First-principles data

Compound	Symmetry	Functional	Density of states within about 0.4 eV of the Fermi energy [states/eV per atom]
PtPd6Au	P4/mmm, #123	LDA	1.598